We ran r²SCAN on r²SCAN+rVV10 geometries on a C atom (in C2H6In; bonded to 3 H and In) of the adsorbed product of the step InMe3 → InMe2* + Me* on clean (110) surface of molybdenum (θ = 0.89 nm⁻²) (remark: the product may have lower forms) and found that its Bader charge of C (ground state) is -0.32 e.
We ran r²SCAN+rVV10 on single Co atom on unsupported 1H-phase MoSe2 monolayer with a Mo vacancy and three of the Se atoms bonded to it also missing, cut from the upper face (as adsorbed, incident from above) and found that its Bader charge of Co is 0.30 e, its Hirshfeld moment of Co is 1.29 μB, its net spin moment is 1 μB, its shortest Co-Se distance is 2.36 Å and its shortest Co-Mo distance is 2.53 Å.
We ran RPBE on rescaled r²SCAN geometries on an added hydrogen atom in amorphous MoN (for 50% equilibrium filling of the most stable site under ideal H2 gas, averaged over the simulated samples) (remark: not checked against measurements; a learned potential made the glass) and found that its log10 of the gas pressure in bar (25 °C) is 4.8, its log10 of the gas pressure in bar (100 °C) is 5.2 and its log10 of the gas pressure in bar (400 °C) is 6.0.
When one Cu atom on suspended single-layer 1H-WS2 with a pair of neighbouring V_S in the upper face (landing site for approach from below) is calculated with r²SCAN+rVV10, the Bader charge of Cu is 0.56 e, the Hirshfeld moment of Cu is 0.05 μB, the net spin moment is 1 μB, the shortest Cu-S distance is 2.22 Å and the shortest Cu-W distance is 2.69 Å.
When a Si atom (bonded to N of the surface) of reacted SiCl4 (split into Si (on N) and 4 × Cl (on Ta)) on TaN(100) (cubic, clean, distorted) (θ = 0.65 nm⁻²) is calculated with PBEsol ΔSCF on r²SCAN+rVV10 geometries (remark: its lab check passed, but had no case like this; the thin slab distorts; the surface is metastable, as it has a lower form; the slab is probably too thin, so it may be 0.4 eV off; other products may be lower), the core-level Si 2p3/2 binding energy (from the Fermi level, calibrated to one measured line) is 101.26 eV.
We ran ωB97M-V//r²SCAN+rVV10 with a CCSD(T) cluster correction on the etch step (*Si)2(*SiF)GeF + HF(g) → (*Si)(*SiF)GeF2 + *SiH (HF breaking the Ge-Si back bond; Ge in place of the reacting Si atom) on (2×1)-reconstructed Si(100) carrying one F on every dimer atom (simulation cell with a 1.18 nm² cross-section parallel to the surface) (remark: not checked against measurements) and found that its adsorption energy before reaction (negative if bound) is -0.50 eV and its reaction energy (from the separated reactants to the product) is 0.18 eV.
We ran ωB97M-V/C-PCM//B3LYP-D4 on the aq. reaction producing H2O + GeH(GeH3)2(OSiH3) from H2O2 + GeH(GeH3)2(SiH3) (pure water as a continuum only, non-dissociated solutes at 1 mol/L) (remark: checked against only a few measurements) and found that its Gibbs energy of reaction at 25 °C is -411.1 kJ/mol.
When an N atom (in C8H25N4Ti, which has no bond to the surface; bonded to 2 C and Ti; one of 3 alike) of reacted Ti(NMe2)4 (turned into C8H25N4Ti (with H from the slab, with no bond to the surface)) on H/Ru(0001) (1 ML, fcc hollow) (θ = 0.99 nm⁻²) is calculated with RPBE ΔSCF on r²SCAN+rVV10 geometries (remark: not checked against measurements; other products may be lower; the hole is probably overscreened in this small cell; a charge-transfer final state, so the main line may lie higher), the core-level N 1s binding-energy shift (relative to N bonded to 2 C and Ti in gaseous Ti(NMe2)4, after adding the adsorbate-free surface's work function) is 1.10 eV.